[r²SCAN] Y4Ni3Zn in No. 25: mean Bader basin volume (Y) = 17.3 Å³, mean Bader basin volume (Ni) = 24.1 Å³, mean Bader basin volume (Zn) = 24.7 Å³
[r²SCAN] Ni2IrSn4 in No. 166: interband ε2 (0.5 eV) = 37, interband ε2 (0.75 eV) = 42, interband ε2 (1 eV) = 20, interband ε2 (1.25 eV) = 18, interband ε2 (1.5 eV) = 17, interband ε2 (2 eV) = 18
[r²SCAN] Sc3MgIn2 in No. 12: electrons per atom (filled shells, Sc 3d) = 2.0, band centre from the Fermi level (filled shells, Sc 3d) = -1.38 eV, electrons per atom (filled shells, In 5s) = 1.3, band centre from the Fermi level (filled shells, In 5s) = -6.03 eV, electrons per atom (filled shells, In 5p) = 2.8, band centre from the Fermi level (filled shells, In 5p) = -2.32 eV
[r2SCAN+rVV10 shifted to the HSE06 gap] RbThSe2Cl in No. 11: refractive index at 589 nm (at 6° from a) = 2.06, refractive index at 589 nm (nearly perpendicular to the ab plane) = 2.18, refractive index at 589 nm (along b) = 2.36